First-principles data

With r2SCAN+rVV10, we obtain for a polar o-phase (Pca21) HfO$_{2}$ (111) layer between two grounded Cu (111) contacts (6 cation planes thick, fcc Cu strained to fit the film, abrupt single-domain model, polarization counted from cubic fluorite, at the interface that the polarization points toward) (remark: not checked against measurements; the electrode is strained by up to 6.2%; an electrode reconstructed) an areal density of contacts from the film's O to the electrode's Cu of 6.7 per nm², a shortest length of contacts from the film's O to the electrode's Cu of 2.05 Å, a mean length of contacts from the film's O to the electrode's Cu of 2.08 Å, an areal density of contacts from the film's Hf to the electrode's Cu of 31.2 per nm², a shortest length of contacts from the film's Hf to the electrode's Cu of 2.79 Å and a mean length of contacts from the film's Hf to the electrode's Cu of 3.24 Å. With r2SCAN+rVV10, we obtain for a polar Pca2_1 ZrO$_{2}$(001) slab between the (111) faces of two copper electrodes shorted together (8 cation planes thick, fcc Cu strained to fit the film, abrupt single-domain model, polarization counted from cubic fluorite, at the interface that the polarization points away from) (remark: not checked against measurements) an areal density of contacts from the film's O to the electrode's Cu of 15.0 per nm², a shortest length of contacts from the film's O to the electrode's Cu of 1.94 Å, a mean length of contacts from the film's O to the electrode's Cu of 2.04 Å, an areal density of contacts from the film's Zr to the electrode's Cu of 27.5 per nm², a shortest length of contacts from the film's Zr to the electrode's Cu of 2.95 Å and a mean length of contacts from the film's Zr to the electrode's Cu of 3.37 Å.